[r2SCAN+U] BaLa2Cr2TiO9 (Cmmm), (110) surface, ending in CrO2 over La, from the bulk band edges: electron affinity = 2.66 eV
[HSE] triclinic C2 Co1 O6 Sr1(011) (P-1), O-terminated, with O and C beneath, from the bulk band edges: electron affinity = 1.73 eV
[r²SCAN] Cs (Fm-3m), (110) surface, ending in Cs over Cs: work function = 1.91 eV; vs measured: Cs (bcc, Im-3m): work function 2.18 eV (single crystal, (110) face)
[HSE] orthorhombic Ba1 O7 Si2 Zn2(001) (Cmcm), terminated by a half-occupied layer of Zn, with 2 O beneath, from the bulk band edges: electron affinity = 1.97 eV